DFT results

clean Co(0001) surface, surface Co atom (bonded to 9 Co, and to Cl of the adsorbate; level with the adsorbate-free surface's top heavy atom; one of 3 alike) beside the adsorbed product of the step SiCl4 → SiCl3* + Cl*, surface coverage 1.19 nm⁻²; r2SCAN+rVV10 (remark: the product may have lower forms); shortest bond length Co-Co: 2.41 Å; longest bond length Co-Co: 2.53 Å; bond length Co-Cl (to the adsorbate): 2.34 Å